Simulation summary

| Crystal | System | Method | Remark | Quadrupole coupling C_Q of ⁷¹Ga [MHz] |
|---|---|---|---|---|
| low-density non-crystalline InGaZnO4 (mass density 5.24 g/cm³) | Ga atom (bonded to 4 O; 3.58 Å from the defect) at an O vacancy holding two H (charge +2; as one H on metal and a hydroxyl; the missing O was bonded to 2 In and 1 Ga; nearest metals Ga at 1.8 Å, In at 2.3 Å, In at 2.4 Å, Ga at 3.2 Å and In at 3.4 Å) | LAK on r2SCAN geometries | such values missed their lab check; a learned potential made the glass | 23.5 |
| non-crystalline Ga2O3 | Ga atom (bonded to 4 O; to 5 O without the defect; 3.17 Å from the defect) at an O vacancy (charge +2; the missing O was bonded to 3 Ga; nearest metals Ga at 2.1 Å, Ga at 2.4 Å, Ga at 3.0 Å, Ga at 3.2 Å and Ga at 3.5 Å) | HSE06 on r2SCAN geometries | such values missed their lab check; a learned potential made the glass; the structure isn't a minimum in HSE06; includes a lasting rearrangement of the glass | -13.0 |